Formula & Symmetry & System & Theory & Remark & Result \\
\hline
Ge5 Si2 Sn1 & P3m1, No. 156 & neutral Ge antisite on the Si site (site 1 of 2), 32-atom cell, from the pure elements & PBEsol & - & formation energy E$_f$ -0.06 eV \\
monoclinic CdMgCl4 & C2/m & - & PBE+D3(BJ) & - & atomic volume 23.5 A^3/atom \\
Al1 Ga3 N3 P1 & Cm, No. 8 & (010) facet, 8.3 Å film & r2SCAN+rVV10 & - & E$_{vac}$ − E$_{VBM}$ 5.27 eV \\
GaS & R-3m & sheet, 1 layer & PBE+D3(BJ) & - & ΔE$_f$ -0.68 eV/atom \\
Pt$_3$Au$_2$Ag intermetallic & Amm2, No. 38 & (010) facet, 5.5 Å film & BLYP & - & vacuum work function 5.00 eV \\
Cu1 La1 O1 Se1 & P4/nmm, No. 129 & - & PBE & doubtful: it includes the strain energy of another functional's geometry & ΔE$_f$ -1.95 eV/atom \\
cerium platinum silicide (CePtSi$_2$) & Cmcm, No. 63 & (001) facet, 8.5 Å film & PBE & - & avg. NN distance r$_{NN}$ 2.569 Å; vertical distance between the film's topmost and bottommost nuclei 6.601 Å; shortest interatomic distance d$_{min}$ 2.349 Å \\
Cl2 O2 Pb1 Sn1 & Pc, No. 7 & isolated sheet, 1 layer & optB88-vdW & doubtful: it includes the strain energy of another functional's geometry & ΔE$_f$ -1.31 eV/atom \\
Al4 As2 P1 Sb1 & R3m, No. 160 & Ge-on-Sb substitution, 1 in 4 & HSE06 & - & calculated largest E$_g$ near the Fermi energy 0.684 eV; calculated E$_{LUMO}$ − E$_{HOMO}$ 0.000 eV \\
Td-TaIrTe$_4$ & - & - & LDA & doubtful: it includes the strain energy of another functional's geometry & ΔE$_f$ -0.25 eV/atom \\
Pd & Fm-3m, No. 225 & - & PBE & doubtful & density of states N(E) averaged over approximately E$_F$ ± 0.4 eV 1.649 states/eV per atom \\
gadolinium oxide (Gd$_2$O$_3$) & R-3c, No. 167 & (0001) facet, 7.5 Å film & rigid-ion Morse (force field) & - & surface energy 1.24 J/m^2 \\
beta-Ge$_3$N$_4$ & - & (0001) facet, 4.7 Å film & PBE & - & surface energy 1.99 J/m^2 \\
TaNb3N4 & Pmm2 & neutral C interstitial, 32-atom cell, from the pure elements & PBEsol & doubtful: it includes the strain energy of another functional's geometry & formation energy E$_f$ 5.78 eV \\
CaBe2Ge2-type CeIr$_2$Si$_2$ & - & neutral Si vacancy (4-fold site), 30-atom cell, from the pure elements & PET-OMat-S (machine-learned potential) & - & formation energy E$_f$ 2.01 eV \\
Ge3 Si3 Sn2 & Pm, No. 6 & neutral Si interstitial, 32-atom cell & PBEsol & - & density of states N(E) averaged over approximately E$_F$ ± 0.4 eV 0.128 states/eV per atom \\